First-principles data

transition-state theory on rev-vdW-DF2//r²SCAN+rVV10 predicts that the reaction O-AlMe2* + glycol → O-AlMe(OCH2CH2OH)* + CH4 (co-reactant's ligand exchange; following O-H* + AlMe3 → O-AlMe2* + CH4; the grafted Al is bonded to one O and one OH of the surface) on α-cristobalite SiO₂(101) with a single-silanol density of 4.9 nm⁻² (cell area 1.63 nm²) (remark: r2SCAN+rVV10 missed its lab check on barriers) has a log10 of the rate constant (s⁻¹) for reaction from the adsorbed state at 100 °C of 3.4, a log10 of the rate constant (s⁻¹) for reaction from the adsorbed state at 200 °C of 5.1, a log10 of the rate constant (s⁻¹) for reaction from the adsorbed state at 300 °C of 6.3 and a log10 of the rate constant (s⁻¹) for reaction from the adsorbed state at 400 °C of 7.1.